DFT results

1. WVZr (Imma, #74): r2SCAN+rVV10 (remark: 73% if the elements aren't told apart) dominant facet family's share of the equilibrium crystal shape (ECS) area 28 %
2. InNdBaO4 (P21/c, #14): r2SCAN meta-GGA elongation of the crystal's equilibrium form 1, flatness of the equilibrium crystal habit 1.04, dominant facet family's share of the equilibrium crystal shape (ECS) area 27 %, average surface energy γ_avg of the Wulff particle 1.04 J/m2, 5 nm particle formation energy -2.666 eV/atom, sphericity of the Wulff shape 0.93
3. LiBC (P63/mmc, #194): r2SCAN meta-GGA magnetic moment 0.00 Bohr magnetons per atom
4. YHO (R-3m): vdW-DF3-opt2 average volume per atom 12.6 A^3/atom
5. Nb4NiSi (P4/mcc), (211) surface, no spin: r2SCAN meta-GGA surface energy γ 2.52 J/m2
6. Ba2YAg5S6 (C2/m): HSE06 hybrid DFT calculated E_g (direct) 2.41 eV, calculated E_gap with SO coupling 2.20 eV
7. rutile GeO2 (P42/mnm), (110) surface, on: cation: r2SCAN+U energy change upon CO adsorption on a metal or metalloid ion -0.51 eV
8. W2B(211) surface (I4/mcm, #140): DFT (PBEsol) surface energy γ 3.46 J/m2
9. ordered Rb0.75Na0.25Pb (Cmcm, #63): r2SCAN+rVV10 calculated E_g (direct) 0.77 eV
10. beta-Zn3P2O8: HSE06 hybrid DFT calculated E_g (direct) 5.55 eV
11. Lu16V15O64As (I-4m2, #119): r2SCAN meta-GGA average volume per atom 12.7 A^3/atom
12. Pr2N (R-3m, #166): r2SCAN meta-GGA (remark: 4f moments left out) largest local moment 0.07 μB, volume magnetization μ_0M 0.11 T, modulus of the electron spin polarization P(E_F) 14 %
13. Ti6PrAs7O24(001) surface (P1, #1): r2SCAN meta-GGA (remark: may be polar) surface energy γ 0.88 J/m2
14. ordered Mg0.8Zn0.2O (I4/m, #87): r2SCAN meta-GGA electron effective mass for density of states calculations 0.35 m_e, hole DOS mass 9.68 m_e, effective electron mass m_n* in the direction of lowest mass 0.36 m_e, maximum directional electron effective mass 0.36 m_e, absolute CBM offset between spin channels 0.00 eV, smallest energy separation to the next band among states near the valence band maximum 0.40 eV
15. Sc2In4O9 (P-3c1), ion: Cu, by: interstitial, directions: 1: r2SCAN+U (on a learned potential's structures, which DFT didn't relax again where its forces were small, with any size correction from that potential's own relaxations) lowest energy barrier for long-range migration of interstitial Cu 1.008 eV
16. BaTi5O11 (P21/c): HSE06 hybrid DFT calculated E_g (direct) 4.27 eV, calculated E_gap with SO coupling 4.27 eV
17. BiLa(100) surface (Fm-3m, #225): RPBE RPBE ΔE_ads(*H) 0.69 eV
18. ScMgB (P-3m1): r2SCAN meta-GGA magnetic moment 0.00 Bohr magnetons per atom
19. NdAgGa3 (I4mm): r2SCAN+rVV10 (remark: 4f moments left out) magnetic moment 0.00 Bohr magnetons per atom
20. Sr2LaGa11O20 (Cm): r2SCAN+rVV10 elastic shear modulus 54 GPa, elastic modulus 141 GPa
21. CuSiPSe (R3m): RPBE (remark: on (11−20)) C_dl (RPBE) 11.9 μF/cm², potential of zero charge (RPBE) -0.01 V
22. Zr7N8 (P-1, #2): r2SCAN meta-GGA elongation of the crystal's equilibrium form 1.01, flatness of the equilibrium crystal habit 1.04, dominant facet family's share of the equilibrium crystal shape (ECS) area 30 %, average surface energy γ_avg of the Wulff particle 1.475 J/m2, 5 nm particle formation energy -1.716 eV/atom, sphericity of the Wulff shape 0.83
23. GdNa3I3Br3 (R3, #146): r2SCAN+U ΔSCF, scaled to measurement estimated energy of the first Ce³⁺ 4f–5d absorption band 3.35 eV
24. BaCu2Se2 (I4/mmm): r2SCAN meta-GGA crystallographic density D_x 6.53 g/cm3, E_hull (compound itself excluded from the hull) 28 meV per atom, crystal binding energy relative to isolated atoms 4.00 eV/atom
25. Li2SiO3 (Cmc21, #36): the study of doping limits (r2SCAN+rVV10, against HSE06's band edges) n-type doping limit (E_CBM − E_F) 0.91 eV, p-type doping limit above the VBM 0.99 eV
26. TiTl2Ge3O9 (P63/m, #176), neutral V_O center, at the O-rich extreme: HSE06 hybrid DFT E_f 3.04 eV
27. HfSiAs (P4/nmm, #129): r2SCAN meta-GGA compression modulus 131 GPa
28. β-MoMgO4(110) surface: the study of adsorption in HSE06 (starting from r2SCAN's structures) energy of adsorption of CO from the Heyd–Scuseria–Ernzerhof (HSE06) functional -0.21 eV
29. Y3AsSe2 (Immm, #71): r2SCAN+rVV10 compression modulus 85 GPa
30. Pt2Mg (I41/amd, #141): r2SCAN meta-GGA elastic shear modulus 75 GPa, elastic modulus 196 GPa
31. HfZn2O4 (P4122, #91), neutral V_Zn center, at the Zn-rich extreme: r2SCAN meta-GGA E_f 5.44 eV
32. 2H-NbLiS2 (P63/mmc, #194): r2SCANh magnetic moment 0.00 Bohr magnetons per atom